Simulation summary

According to TASK, interstitial O near the interface of amorphous HfO2 on amorphous InGa3Zn2O8 (3.4 Å into the amorphous HfO2 from interface 2, bonded to 2 Hf + 1 O at charge +2, bonded to 3 Hf at charge -2) (remark: one site in one model; a metastable level in HSE06; the glass itself may hold the carrier; includes a wider rearrangement of the stack; not converged with the cell's size; the same calculation in HSE06 missed its lab check) has a transition level above valence band of amorphous InGa3Zn2O8 (+1/0) of 0.64 eV.